Computed values

| Compound | System | Method | Mean length of its Hf-O bonds to the surface (before the kick) [Å] | Length of its Hf-Cl bond to the surface (before the kick) [Å] | Hf-Cl bond length within the group (before the kick) [Å] | Total Bader charge of the group (before the kick) [e] | Bader charge of the kicked Hf (before the kick) [e] | Mean Bader charge of the Cl bonded to it (before the kick) [e] |
|---|---|---|---|---|---|---|---|---|
| chlorinated monoclinic HfO2(-111), with 2.3 terminal Cl and 6.9 bridging Cl per nm² | recoil ejection of HfCl from the surface, kick along the outward normal to the group HfCl as a whole, which has 5 Hf-O and 1 Hf-Cl bonds to the surface and whose Hf lies 2.30 Å below the highest atom, 1.31 nm² cell at 0 K | r2SCAN | 2.11 | 2.72 | 2.42 | 1.91 | 2.57 | -0.65 |